DFT results

Within r2SCAN with HSE06 band edges, the Li_Sr defect in strontianite (SrCO3) (at the chemical potential limit most favorable to the defect) (remark: further charges may be stable) is found to have a ΔHf (EF = E_VBM + Eg/2) of 0.17 eV. The As_Si defect in Ti2Pt2SnSi (space group Pm, #6) (Wyckoff site 1b, x = 0.62, y = 0.5, z = 0.37, growth conditions minimizing the defect formation energy) was studied in r2SCAN with HSE06 band edges (remark: further charges may be stable), where its ΔHf (EF = E_VBM + Eg/2) equals 0.03 eV. Within r2SCAN with HSE06 band edges, the V_O defect in y-Y2Si2O7 (4f site at (0.33, 0.08, 0.59), at the chemical potential limit giving the lowest defect formation energy) (remark: further charges may be stable) is found to have a ΔHf (EF = E_VBM + Eg/2) of 1.46 eV. The O_P defect in CdSnSbP (space group Cc, #9) (at the chemical potential limit most favorable to the defect) was studied in r2SCAN+rVV10 with HSE06 band edges (remark: further charges may be stable), where its ΔHf (EF = E_VBM + Eg/2) equals 2.00 eV. The Li_Zn defect in ZnIn2Se2S2 (space group P1, #1) (at the chemical potential limit most favorable to the defect) was studied in r2SCAN+rVV10 with HSE06 band edges (remark: further charges may be stable), where its ΔHf (EF = E_VBM + Eg/2) equals 0.60 eV. V on Sn's site in Ca2PtSnO6 (space group P21/c) (in the growth that favours it most) was studied in r2SCAN with HSE06 band edges, where its ΔHf (EF = E_VBM + Eg/2) equals 1.18 eV. The Ag_La defect in La3AgO6 (space group P2/m, #10) (Wyckoff position 2n (0.39, 0.5, 0.23), in equilibrium with the host's decomposition products) was studied in r2SCAN with HSE06 band edges (remark: further charges may be stable), where its ΔHf (EF = E_VBM + Eg/2) equals 1.16 eV. The In_Zn defect in stannite-type CuZn2InSe4 (at the chemical potential limit most favorable to the defect) was studied in r2SCAN with HSE06 band edges, where its ΔHf (EF = E_VBM + Eg/2) equals 0.02 eV. Within r2SCAN+rVV10 with HSE06 band edges, Li on Cd's site in Cd3ZnTe4 (space group I-42m) (site 2a at 0 0 0, in the growth that favours it most) is found to have a ΔHf (EF = E_VBM + Eg/2) of 0.08 eV. The P_C defect in Sc2CF2 (space group P-3m1, #164) (at the chemical potential limit most favorable to the defect) was studied in r2SCAN+rVV10 with HSE06 band edges, where its ΔHf (EF = E_VBM + Eg/2) equals 1.11 eV. Within r2SCAN with HSE06 band edges, the Cl_S defect in AgBiSCl2 (space group Cmcm, #63) (at the chemical potential limit most favorable to the defect) (remark: further charges may be stable) is found to have a ΔHf (EF = E_VBM + Eg/2) of 0.22 eV. Within r2SCAN+rVV10 with HSE06 band edges, the V_In defect in In2AsP (space group I-42d, #122) (at the chemical potential limit most favorable to the defect) (remark: further charges may be stable) is found to have a ΔHf (EF = E_VBM + Eg/2) of 2.62 eV.